Computed values

crystal	symmetry	functional	remark	top optical phonon [cm-1]
tetragonal HfZrAg	#129	MACE-MPA-0 (machine-learned potential)	without LO-TO splitting	149